r2SCAN predicts that the (Hf_Al + Hf_Al) complex in theta-aluminium oxide (most stable geometry for each charge state) (remark: not checked against measurements) has an algebraically smallest eigenvalue of P_ij, the elastic dipole tensor, in the 0 charge state (positive if the crystal expands) of 21.0 eV, an intermediate principal elastic dipole component, charge 0 (sign convention: positive = expansive) of 26.3 eV and a largest eigenvalue of the defect force-dipole tensor at charge 0 (positive when the defect expands the lattice) of 34.1 eV. r2SCAN+rVV10 gives a Si dangling bond (backed by three C) near the interface of nitrided SiO2 on the polar faces of 4H-SiC (0.7 Å into the 4H-SiC from interface 1, the Si face, (0001), of 4H-SiC against nitrided SiO2, total charge 0, reaction: Si• + H2S → Si-SH + H) (remark: one path at one site in one model; the bonds that change differ from those named; the end was held apart, and is no minimum; not checked against measurements) an energy change from the isolated neutral dangling bond and gaseous H2S to the final state of 0.41 eV. r2SCAN gives an O atom (neighbours Ga at 1.84 Å (which has 4 O), Zn at 1.94 Å (4 O), In at 2.05 Å (3 O); 3.66 Å from the defect) at an O vacancy holding one H (charge 0; as H on metal; the missing O was bonded to 2 In and 2 Zn; nearest metals Zn at 1.8 Å, Zn at 2.0 Å, Ga at 3.3 Å, In at 3.3 Å and In at 3.4 Å) in amorphous InGaZnO4 of low density (5.24 g/cm³) (remark: a learned potential made the glass; it may ionize in a larger cell; this form is never the stable one in HSE06) a l = 0 component of the spin population in the atom's PAW augmentation sphere of 0.009 electrons and a p-electron spin moment of the atom within its PAW sphere of 0.081 electrons. DD-r2SCAN predicts that Bi_Zr in m-zirconium oxide (net magnetization 0 μB (q = +1), 1 μB (q = 0)) (remark: one charge is never the lowest (negative U); the host also self-traps holes; such values missed their lab check) has a vertical luminescence energy for valence-band hole capture, initial defect charge 0 of 1.41 eV and a vertical absorption energy for exciting a valence band electron to the defect at charge +1 of 3.67 eV. r2SCAN gives an O atom (bonded to 1 In and 3 Zn; 2.73 Å from the defect) at an O vacancy holding two H (charge +2; as one H on metal and a hydroxyl; the missing O was bonded to 3 In and 1 Zn; nearest metals In at 2.1 Å, In at 2.1 Å, Zn at 2.5 Å, In at 2.6 Å and Zn at 3.2 Å) in amorphous mixed oxide of indium, gallium and zinc in the atomic proportions 2:1:3 (remark: not checked against measurements; a learned potential made the glass; without the cell's charged background, about 0.2 eV higher per unit of positive charge; with the core hole its sign may differ) a ΔE_B(O 1s, initial state) with respect to the pristine-film O average of 0.32 eV and an initial-state O 1s core-level shift (CLS) from the same atom's binding energy in the pristine structure of 0.17 eV. PBE0-D3(BJ)/SMD//B3LYP-D4 predicts that the oxidation of the Ge–Ge bond in the Ge model cluster Ge(GeH3)(OH)2-GeH3 by aqueous Br2 (3 extra explicit waters, c(etchant) = 1 mol/L, oxidation in one step) (remark: this method missed its lab check) has a reactant-complex free energy at 25 °C, referenced to the free reactants of 24.1 kJ/mol, a G_TS − G_reactants (separated reactants) for making 2 Ge-Br bonds and breaking Ge-Ge and Br-Br, at 25 °C of 54.3 kJ/mol and a ΔG of the product complex vs. separated reactants (25 °C) of -227.7 kJ/mol. RPBE predicts that Nb self-diffusion along the Σ3 (111)[1-10] symmetric tilt grain boundary in bcc Nb (remark: the same calculation in r2SCAN missed its lab check; the interface's composition is only metastable; a lower structure of the clean boundary exists) has a Nb vacancy formation energy of -0.20 eV and a Nb self-interstitial formation energy of 0.47 eV. RPBE gives Be on Ti's site in rock-salt TiN in Fm-3m (remark: not checked against measurements) an algebraically smallest eigenvalue of P_ij, the elastic dipole tensor (positive if the crystal expands) of -5.6 eV, an intermediate eigenvalue of the elastic dipole tensor (positive for lattice expansion) of -5.6 eV and a largest principal value of the elastic dipole tensor (positive for lattice expansion) of -2.0 eV. transition-state theory on r2SCAN+rVV10 gives the reaction H2O → OH* + H* (dissociative adsorption) on (110)-oriented W surface carrying 50% of a monolayer of O in threefold hollows with 2×1 ordering (lateral cell area of 1.13 nm²) (remark: this method missed its lab check on barriers) a log10 of the rate constant in s⁻¹ from the adsorbed state at 100 °C of 8.4, a log10 of the rate constant in s⁻¹ from the adsorbed state at 200 °C of 9.3, a log10 of the rate constant in s⁻¹ from the adsorbed state at 300 °C of 9.8 and a log10 of the rate constant in s⁻¹ from the adsorbed state at 400 °C of 10.2. PBEsol ΔSCF on r2SCAN+rVV10 geometries predicts that a C atom (in C6H18N3Sn; bonded to 3 H and N; one of 6 alike) of the adsorbed product of the step O-H* + Sn(NMe2)4 → O-Sn(NMe2)3* + HNMe2 on HfO2(-111) (monoclinic, hydroxylated, 2.3 terminal OH + 2.3 bridging OH + 2.3 H2O per nm²) (surface coverage 0.76 nm⁻²) (remark: not checked against measurements; the product may have lower forms) has a shift in C 1s binding energy from that of C bonded to 3 H and N in tetrakis(dimethylamido)tin(IV) vapour of -1.14 eV. r2SCAN gives K diffusion by exchange with a vacancy in scandium trialuminide (Al3Sc) in Pm-3m (substitutional on the Al site, paired with V_Al) a Q_Bader(K), lowest-energy state of 0.52 e, a magnetic moment of the potassium atom in the minimum-energy configuration of 0 μB, a relaxation volume in the lowest-energy state of 16.6 Å³, a d_min(K-Sc) in the lowest-energy configuration of 2.74 angstrom and a d_min(K-Al) in the lowest-energy configuration of 2.82 angstrom. ωB97X-D3(BJ) predicts that gaseous VCl3(OtBu) (name: (tert-butoxo)trichlorovanadium) has a shortest V–Cl bond length (central atom to ligand) of 2.140 angstrom, a longest V–Cl distance from the central atom to a ligand of 2.158 angstrom, a vanadium–oxygen distance of 1.687 angstrom, a Cl-V-Cl bond angle (min.) of 105 degrees, a largest ∠Cl–V–Cl of 110 degrees and a smallest ∠(Cl–V–O) of 106 degrees. r2SCAN on r2SCAN+rVV10 geometries gives a Si atom (in Cl3Si; bonded to 3 Cl, and to O of the surface) of the adsorbed product of the step O-H* + SiCl4 → O-SiCl3* + HCl on hydroxylated anatase TiO2(001), with 4.7 terminal OH per nm² (coverage 0.78 per nm²) (remark: the real surface's full reconstruction is left out; the product may have lower forms) an initial-state Bader charge of Si (no core hole) of 2.99 e, a Si Bader charge (core-hole state, incl. hole charge) of 2.66 e and a change in adsorbate Bader electron population from the ground state to the core-hole state (overestimates electron transfer) of 0.26. PBE0-D3(BJ)/SMD//B3LYP-D4 with 12 explicit outer waters gives the aqueous acid–base equilibrium [TaF2(OH)3(H2O)] ⇌ H⁺ + [TaOF2(OH)2(H2O)]⁻ (remark: the same calculation in ωB97M-V/SMD missed its lab check; the method's mean absolute error on like measurements is 2.2 log units) a −log₁₀ K_a (T = 25 °C) of 1.8. HSE06-D3(BJ)//r2SCAN+rVV10 gives the reaction F* + H* → HF(g) (recombinative desorption) at two neighbouring top atoms (Ge-F and Ge-H) on otherwise H-covered Ge(111) (1.25 nm² cell) (remark: not checked against measurements) a ΔE to the non-interacting products (reaction energy) of 1.93 eV, a reaction energy with products still adsorbed of 1.56 eV and an energy of desorption of the gaseous product of 0.37 eV. RPBE//r2SCAN+rVV10 gives the reaction O-Zr(NEtMe)3* + H2O → O-Zr(NEtMe)2(OH)* + HNEtMe (co-reactant's ligand exchange; following O-H* + Zr(NEtMe)4 → O-Zr(NEtMe)3* + HNEtMe; the grafted Zr is bonded to one O and one OH of the surface) on amorphous Ta2O5 with 4.7 OH/nm² (lateral cell area of 1.27 nm²) (remark: r2SCAN+rVV10 missed its lab check on barriers; a barrierless path may exist; a higher saddle may lie on the way; a lower path may exist; one patch of a glass that a learned potential made; other bonds change too; the saddle covers only a later part of the step; the saddle covers only part of the step) a reverse activation barrier measured from the adsorbed final state of 0.23 eV. rev-vdW-DF2 predicts that the reaction CHOH* → CH* + OH* on Al-terminated D023-ZrAl3(110) (remark: this method missed its lab check) has a reaction barrier measured from the adsorbed reactant of 0.17 eV. HSE06 on r2SCAN geometries predicts that an O atom (bonded to 1 In, 1 Ga and 1 Zn; 3.04 Å from the defect) at interstitial H (charge -1; as H on metal; nearest metals Zn at 1.7 Å, In at 2.0 Å, In at 2.8 Å, Zn at 3.1 Å and Ga at 3.4 Å) in amorphous mixed oxide of indium, gallium and zinc in the atomic proportions 1:1:2 (remark: such values missed their lab check; a learned potential made the glass; usually not the lowest form at this charge) has a ¹⁷O quadrupole coupling C_Q (eQV_zz/h) of 4.59 MHz. binary-encounter-Bethe (BEB) theory on G0W0 levels//ωB97X-D3(BJ) gives gaseous BMe2(OSiMe3) (name: dimethyl(trimethylsiloxy)borane) (remark: not checked against measurements) an electron ionization (EI) cross-section peak energy of 72 eV. r2SCAN+rVV10 gives the reaction Si-N-H* + Si2Cl6 → Si-N-Si(SiCl3)Cl2* + HCl (next cycle's ligand exchange; following N-H* + SiCl4 → N-SiCl3* + HCl and then N-SiCl3* + NH3 → N-SiCl2(NH2)* + HCl and then N-SiCl2(NH2)* + NH3 → N-SiCl(NH2)2* + HCl and then N-SiCl(NH2)2* + NH3 → N-Si(NH2)3* + HCl; the grafted Si is bonded to one NH of the surface; SiCl3 = trichlorosilyl) on β-Si3N4(0001) with respective NH2 and NH surface densities of 6.0 and 6.0 nm⁻² (lateral cell size 1.50 nm²) (remark: charges from the smooth valence density) an atoms-in-molecules (Bader) charge on the reacting nitrogen in the activated complex of -1.92 e, an atoms-in-molecules (Bader) charge on the reacting hydrogen in the activated complex of 0.43 e, an atoms-in-molecules (Bader) charge on the reacting silicon in the activated complex of 2.29 e and an atoms-in-molecules (Bader) charge on the reacting chlorine in the activated complex of -0.59 e. r2SCAN ΔSCF predicts that an O atom (neighbours Zn at 1.91 Å (which has 4 O), Zn at 1.94 Å (5 O), In at 2.07 Å (5 O), In at 2.34 Å (6 O)) in amorphous In-Zn oxide (In:Zn = 5:1) (defect-free, quenched sample 5) (remark: not checked against measurements; a learned potential made the glass) has an O 1s BE shift vs. mean O BE of the defect-free film of 0.12 eV. DD-PBE0 on HSE06 geometries gives the (Ti_Hf + N_O) complex in zircon-type hafnium(IV) silicate (charge 0, spin 1/2, about Cs symmetry, nucleus: Si with 3 O at 1.62 to 1.63 Å and 1 N at 1.73 Å, 1.73 Å from the atom with the most spin) a N↑ − N↓ in the atom's Voronoi cell of 0.015 electrons. ωB97M-V/C-PCM//B3LYP-D4 gives Si–N bond cleavage in the silicon nitride cluster model Si(NH2)3-N(SiH3)2 by HF with H3PO4 in aqueous solution (extra explicit H2O: 3, etchant: 1 mol/L, preassociated, mechanism: associative) (remark: this method missed its lab check; in ωB97M-V/SMD it lies below a neighboring minimum, so is no barrier from that side) a relative free energy of the H-transfer TS6 with respect to the isolated reactants at 25 °C of -53.3 kJ/mol. r2SCAN predicts that rutile GeO2 (P42/mnm) with H on 1.04% of the O sites (7.5×10²⁰ cm⁻³) (periodic array of neutral dopants, at the undoped r2SCAN lattice, no spin-orbit coupling) (remark: not checked against measurements; the Fermi level is uncertain) has a penetration of the Fermi level into the conduction band of 0.699 eV. r2SCAN-D4/SMD//B3LYP-D4 predicts that the oxidation by aqueous H2SO5 of the Si-Si bond at a (100)-like SiH(OH)-Si edge site of the H-terminated Si10 cage model of silicon (extra explicit H2O: 3, etchant: 1 M and preassociated, oxidation: multistep) (remark: this method missed its lab check) has a Δ‡G at 25 °C (greatest increase from the reactants or any preceding local minimum) of 74.4 kJ/mol and a per-bond log10 TST rate (rate in s⁻¹) for 1 M preassociated etchant at T = 25 °C of -0.2. r2SCAN gives Sb on Ti's site in TiC in Fm-3m (rich limits set by the pure elements or spontaneous vacancies, ignoring other compounds) (remark: not checked against measurements) a dissolution energy of Sb from bulk Sb (Ti-rich) of 5.77 eV and a dissolution energy of Sb from bulk Sb (C-rich) of 4.96 eV. r2SCAN gives an O atom (bonded to 1 Ga and 3 Zn; 3.30 Å from the defect) at an O vacancy holding one H (charge +1; as H on metal; the missing O was bonded to 2 Ga and 1 Zn; nearest metals Zn at 1.9 Å, Ga at 2.0 Å, Ga at 2.4 Å, Zn at 3.2 Å and Ga at 3.3 Å) in amorphous Ga-Zn-O with Ga:Zn = 1:2 (remark: such values missed their lab check; a learned potential made the glass) a ¹⁷O quadrupole coupling C_Q (eQV_zz/h) of 2.03 MHz and a quadrupolar asymmetry parameter η_Q of 0.79. ωB97X-D3(BJ) gives gaseous TiCl3(dmp)⁻ (doublet, anion of: trichloro(3-dimethylaminopropyl)titanium) a highest Cl Hirshfeld spin population of 0.03 and a Hirshfeld spin population on the 3-dimethylaminopropyl ligand of 0.01. r2SCAN predicts that decohesion at a (10-10) layer of interstitial hydrogen atoms in gallium mononitride (GaN) in P6_3mc (wurtzite-type, 1 H per 2 planar primitive cells (3.02 at./nm²), electrically neutral cell, fracture through the 1.84 Å gap between atomic planes, Ga and N in the outermost layer of each face) has an unrelaxed W_sep at large separation of 3.163 J/m². r2SCAN+rVV10//rev-vdW-DF2 gives Al(CH3)2Cl(ads) → Al(CH3)2(ads) + Cl(ads) on Al3Ta(110) (Al termination, I precoverage 5.7 nm⁻²) (lateral cell area: 1.4 nm²) (remark: the same calculation in rev-vdW-DF2 missed its lab check on clean surfaces' barriers; the layer rearranges into a higher form than its reference, and a lower one may exist; the clean surface was searched harder than the layer; it binds differently on the clean surface; the clean surface's value is doubtful) a transition-state destabilization relative to the clean surface, both energies referenced to the gas (positive = less stable) of 0.69 eV. LAK on r2SCAN geometries predicts that a Ga atom (bonded to 5 O; to 4 O without the defect; 3.51 Å from the defect) at an O vacancy (charge 0; the missing O was bonded to 1 In and 2 Ga; nearest metals In at 1.3 Å, Ga at 1.6 Å, In at 3.5 Å, Ga at 3.5 Å and Ga at 3.5 Å) in amorphous In-Ga-O with In:Ga = 1:1 (remark: such values missed their lab check; a learned potential made the glass; includes a lasting rearrangement of the glass) has a NQCC C_Q for Ga-71 of -20.2 MHz. r2SCAN predicts that an interstitial Ni atom in a-SiO2 with an OH:Si ratio of 1:6 (charge: +1, configurational average over supercells) (remark: the glass is a bond-switching model) has a Bader net charge q_B of Ni at the initial site of the migration path of 0.77 e, a M_tot at the migration IS of 1 μB, a closest-atom distance from Ni at the starting site for migration of 2.01 angstrom and a deformation energy of the glass, initial site of the hop of 0.66 eV.